Simulation summary

Within rev-vdW-DF2, an ordered monolayer of the thiol C6H6S (R-SH → RS* + ½ H2, R = phenyl) on adsorbate-free Cu(110) surface (packing density 3.19 molecules/nm², 2 per supercell) (remark: this kind of calculation missed its lab check; without the metal adatoms that real thiolates bind; such tilts were far too large; a ring has leant over, and binds through its carbons) is found to have a mean tilt angle θ of the tails relative to the surface normal of 64.5 °.
Within rev-vdW-DF2, an ordered monolayer of the carboxylic acid C7HF5O2 (R-COOH → RCOO* + ½ H2, R = pentafluorophenyl) on bare Ni(111) (3.21 molecules per nm², 2 per cell) (remark: this kind of calculation missed its lab check; such tilts were far too large) is found to have a mean tilt angle θ of the tails relative to the surface normal of 7 °.
Within rev-vdW-DF2, an ordered monolayer of the alkene C12H7F17 (Ge-H* + R-CH=CH2 → Ge-CH2CH2R*, R = 1H,1H,2H,2H-perfluorodecyl) on Ge(111) surface whose outermost atoms are each bonded to one terminal H (packing density 3.61 molecules/nm², 2 per supercell) (remark: this kind of calculation missed its lab check; such tilts were far too large) is found to have a mean tilt angle θ of the tails relative to the surface normal of 32 °.
Within rev-vdW-DF2, an ordered monolayer of the phosphonic acid C8H19O3P (R-PO(OH)2 → RPO3H* + H*, R = octyl, H* on a surface anion) on clean MgO(100) (packing density 3.25 molecules/nm², 2 per supercell) (remark: this kind of calculation missed its lab check; such tilts were far too large) is found to have a mean tilt angle θ of the tails relative to the surface normal of 55.5 °.
Within rev-vdW-DF2, an ordered monolayer of the phosphonic acid C6H7O3P (R-PO(OH)2 → RPO3H* + ½ H2, R = phenyl) on adsorbate-free Pd(111) surface (packing density 3.81 molecules/nm², 2 per supercell) (remark: this kind of calculation missed its lab check; r2SCAN+rVV10's magnetism here may be an artefact; such tilts were far too large) is found to have a mean tilt angle θ of the tails relative to the surface normal of 33 °.
Within rev-vdW-DF2, an ordered monolayer of the thiol C8H18S (R-SH → RS* + ½ H2, R = octyl) on clean TiC(100) (packing density 4.29 molecules/nm², 2 per supercell) (remark: this kind of calculation missed its lab check; such tilts were far too large) is found to have a mean tilt angle θ of the tails relative to the surface normal of 46 °.
An ordered monolayer of the carboxylic acid C7HF5O2 (R-COOH → RCOO* + ½ H2, R = pentafluorophenyl) on adsorbate-free Ir(111) surface (packing density 3.93 molecules/nm², 2 per supercell) was studied in rev-vdW-DF2 (remark: this kind of calculation missed its lab check; such tilts were far too large), where its mean tilt angle θ of the tails relative to the surface normal equals 8 °.
Within rev-vdW-DF2, an ordered monolayer of the amine C12H27N (R-NH2 → RNH2*, R = dodecyl) on adsorbate-free Au(111) surface (packing density 5.49 molecules/nm², 2 per supercell) (remark: this kind of calculation missed its lab check; such tilts were far too large; without the herringbone reconstruction; not every molecule is bonded to the surface) is found to have a mean tilt angle θ of the tails relative to the surface normal of 22 °.
Within rev-vdW-DF2, an ordered monolayer of the thiol C10H5F17S (R-SH → RS* + H*, R = 1H,1H,2H,2H-perfluorodecyl, H* on a surface anion) on bare GaN(10-10) (2.43 molecules per nm², 2 per cell) (remark: this kind of calculation missed its lab check; such tilts were far too large) is found to have a mean tilt angle θ of the tails relative to the surface normal of 53.5 °.
An ordered monolayer of the phosphonic acid C12H27O3P (R-PO(OH)2 → RPO3H* + H*, R = dodecyl, H* on a surface anion) on pristine m-ZrO$_2$(001) (packing density 2.48 molecules/nm², 2 per supercell) was studied in rev-vdW-DF2 (remark: this kind of calculation missed its lab check; such tilts were far too large; protons moved, so the layer isn't quite the equation's product; includes a rearrangement of the surface), where its mean tilt angle θ of the tails relative to the surface normal equals 65.5 °.
Within rev-vdW-DF2, an ordered monolayer of the phosphonic acid C18H39O3P (R-PO(OH)2 → RPO3H* + ½ H2, R = octadecyl) on clean TiN(100) (packing density 3.2 molecules/nm², 2 per supercell) (remark: this kind of calculation missed its lab check; such tilts were far too large) is found to have a mean tilt angle θ of the tails relative to the surface normal of 56 °.
Within rev-vdW-DF2, an ordered monolayer of the phosphonic acid C12H27O3P (R-PO(OH)2 → RPO3H* + ½ H2, R = dodecyl) on bare CoSi2(111), ending in a Si-Co-Si trilayer (packing density 3.28 molecules/nm², 2 per supercell) (remark: this kind of calculation missed its lab check; such tilts were far too large) is found to have a mean tilt angle θ of the tails relative to the surface normal of 53.5 °.
An ordered monolayer of the aminosilane C12H29NSi (O-H* + R-SiMe2(NMe2) → O-SiMe2R* + HNMe2, R = octyl) on hydroxylated wurtzite ZnO(0001), with 5.6 bridging OH per nm² (packing density 2.22 molecules/nm², 2 per supercell) was studied in rev-vdW-DF2 (remark: this kind of calculation missed its lab check; the polar slab has an unscreened field; such tilts were far too large), where its mean tilt angle θ of the tails relative to the surface normal equals 58 °.
Within rev-vdW-DF2, an ordered monolayer of the thiol C11H22S (R-SH → RS* + H*, R = undec-10-enyl, H* on a surface anion) on bare AlN(10-10) (4.32 molecules per nm², 2 per cell) (remark: this kind of calculation missed its lab check; such tilts were far too large) is found to have a mean tilt angle θ of the tails relative to the surface normal of 39.5 °.
Within rev-vdW-DF2, an ordered monolayer of the phosphonic acid C12H11O3P (R-PO(OH)2 → RPO3H* + ½ H2, R = biphenyl-4-yl) on bare Ta(110) (5.21 molecules per nm², 2 per cell) (remark: this kind of calculation missed its lab check; such tilts were far too large; a proton has passed between the heads, so the equation gives their average form) is found to have a mean tilt angle θ of the tails relative to the surface normal of 5.5 °.
Within rev-vdW-DF2, an ordered monolayer of the thiol C6H6S (R-SH → RS* + ½ H2, R = phenyl) on bare WC(0001), ending in W (packing density 4.55 molecules/nm², 2 per supercell) (remark: this kind of calculation missed its lab check; such tilts were far too large) is found to have a mean tilt angle θ of the tails relative to the surface normal of 3.5 °.
An ordered monolayer of the thiol C6H6S (R-SH → RS* + ½ H2, R = phenyl) on adsorbate-free Al(111) surface (packing density 4.84 molecules/nm², 2 per supercell) was studied in rev-vdW-DF2 (remark: this kind of calculation missed its lab check; such tilts were far too large), where its mean tilt angle θ of the tails relative to the surface normal equals 28.5 °.
Within rev-vdW-DF2, an ordered monolayer of the amine C18H39N (R-NH2 → RNH2*, R = octadecyl) on uncoated beta-Mo$_2$N(001) (packing density 3.69 molecules/nm², 2 per supercell) (remark: this kind of calculation missed its lab check; r2SCAN+rVV10's magnetism here may be an artefact; such tilts were far too large) is found to have a mean tilt angle θ of the tails relative to the surface normal of 52 °.
An ordered monolayer of the carboxylic acid C7HF5O2 (R-COOH → RCOO* + H*, R = pentafluorophenyl, H* on a surface anion) on TiO$_2$(101) (anatase, clean surface) (packing density 3.45 molecules/nm², 2 per supercell) was studied in rev-vdW-DF2 (remark: this kind of calculation missed its lab check; such tilts were far too large), where its mean tilt angle θ of the tails relative to the surface normal equals 37 °.
Within rev-vdW-DF2, an ordered monolayer of C6H6O (R-OH → RO* + H*, R = phenyl, H* on a surface anion) on clean RuO$_2$(110) (packing density 5.1 molecules/nm², 2 per supercell) (remark: this kind of calculation missed its lab check; r2SCAN+rVV10's magnetism here may be an artefact; such tilts were far too large; without spin, though the layer may be magnetic) is found to have a mean tilt angle θ of the tails relative to the surface normal of 17 °.
Within rev-vdW-DF2, an ordered monolayer of the phosphonic acid C10H6F17O3P (R-PO(OH)2 → RPO3H* + H*, R = 1H,1H,2H,2H-perfluorodecyl, H* on a surface anion) on uncoated beta-Ga$_2$O$_3$(010) (packing density 2.91 molecules/nm², 2 per supercell) (remark: this kind of calculation missed its lab check; such tilts were far too large; protons moved, so the layer isn't quite the equation's product; includes a rearrangement of the surface) is found to have a mean tilt angle θ of the tails relative to the surface normal of 41.5 °.
An ordered monolayer of the sulfonic acid C8H18O3S (R-SO3H → RSO3* + ½ H2, R = octyl) on clean NiAl(110) (packing density 3.46 molecules/nm², 2 per supercell) was studied in rev-vdW-DF2 (remark: this kind of calculation missed its lab check; such tilts were far too large), where its mean tilt angle θ of the tails relative to the surface normal equals 48.5 °.
Within rev-vdW-DF2, an ordered monolayer of the alcohol C10H5F17O (R-OH → RO* + H*, R = 1H,1H,2H,2H-perfluorodecyl, H* on a surface anion) on bare monoclinic HfO2(001) (2.53 molecules per nm², 2 per cell) (remark: this kind of calculation missed its lab check; such tilts were far too large) is found to have a mean tilt angle θ of the tails relative to the surface normal of 49 °.
Within rev-vdW-DF2, an ordered monolayer of the carboxylic acid C19H38O2 (R-COOH → RCOO* + H*, R = octadecyl, H* on a surface anion) on bare rutile SnO2(110) (3.11 molecules per nm², 2 per cell) (remark: this kind of calculation missed its lab check; sensitive to the slab's thickness; such tilts were far too large) is found to have a mean tilt angle θ of the tails relative to the surface normal of 58 °.